crystal	space group	method	total magnetic moment per atom [μ_B/atom]
ScHf2ZrC2N2	P21/m	r2SCAN	0.00